monoclinic magnesium beryllium cadmium sulfide MgBeCd4S6 in Cm, #8
functional: revTPSS
computed band gap: 2.0 eV

trigonal scandium titanium aluminum oxide Sc3TiAl2O9 in P-3m1, #164
functional: r2SCAN meta-GGA
computed band gap: 0.0 eV

tetragonal SrAu2Zn2 intermetallic in P4/nmm, #129
functional: HISS+SOC
computed band gap: 0.0 eV

trigonal ordered Mg0.25Zn0.75Se0.25Te0.75 in P3m1, #156
functional: HSE06 hybrid DFT
computed smallest direct gap: 1.609 eV
hole mass (harmonic mean over directions): 0.317 m_e

hexagonal YPo in P6_3/mmc, #194
functional: PET-MAD-S 1.6 (machine-learned potential)
bulk modulus: 53 GPa

indium chloride InCl3, two-dimensional (2D) nanosheet, constrained to the InBr3 lattice
functional: HLE17
electron affinity: 6.2 eV

cubic CePt4In intermetallic in F-43m, #216, -2% (001) biaxial strain
functional: PET-OMat-S (machine-learned potential)
volume: 19 Å³ per atom

Hf4CrCN4 in I4mm
functional: HSE06 hybrid DFT
computed band gap: 0.0 eV